Task: estimate the r2SCAN meta-GGA result for orthorhombic Y2Ni3P (Fmmm).
Answer: formation energy -0.76 eV per atom

Task: estimate the r2SCAN shifted to the HSE06 gap result for orthorhombic Mg3MoN4 (Pmn2_1).
Answer: onset of direct absorption at 1 per μm 4.32 eV, theoretical onset above band gap 0.07 eV, onset of direct absorption at 10 per μm 4.39 eV, direct absorption at 589 nm 0.00 per μm and efficiency of an ideal solar cell 0.5 μm thick by direct absorption 0.0 %